- rhombohedral Sn2LaBaO6 (R32): r2SCAN+rVV10, for the best-conducting or the mean polarisation threshold energy for interband transitions to give ε″ = 1 (most conductive or averaged polarisation) 0.84 eV, ħω_p of the lowest plasmon (most conductive polarisation or polarisation average) 1.70 eV
- rhombohedral NbDy2LiO6 (R3): HSEsol (remark: 4f levels left out) calculated minimum direct band gap 5.70 eV, calculated E_gap with SO coupling 5.55 eV
- orthorhombic Ag8Ba (Cmmm), (151) surface: DFT-r2SCAN specific surface energy 0.66 J m⁻²
- tetragonal WFeRa2O6 (I4/mmm), temperature: 300: r2SCAN+U (remark: without scattering by spins) phonon thermal conductivity κ_ph in the direction where it is highest, from the Boltzmann equation with r2SCAN+U at 300 K 5.95 W m-1 K-1, average lattice thermal conductivity of the isotopically pure crystal at 300 K (BTE, r2SCAN+U) 5.08 W m-1 K-1, lattice thermal conductivity along the a axis at 300 K from the Boltzmann transport equation with r2SCAN+U 4.62 W m-1 K-1, κ_lat,b (300 K, BTE, r²SCAN+U) 4.62 W m-1 K-1, phonon thermal conductivity in the c direction at 300 K from the BTE with r2SCAN+U force constants 5.95 W m-1 K-1